DFT results

We ran PBEsol on r2SCAN geometries on Ni diffusing interstitially in molybdenum silicide MoSi₂ in I4/mmm (remark: not checked against measurements; may not be converged with the cell's size) and found that its E_sol of Ni at the highest saddle point (μ_Ni = E_bulk) is 5.26 eV. When Mg migration by the interstitial mechanism in WSi2 in I4/mmm is calculated with PBEsol on r2SCAN geometries (remark: not checked against measurements; may not be converged with the cell's size), the E_sol of Mg at the highest saddle point (μ_Mg = E_bulk) is 9.35 eV.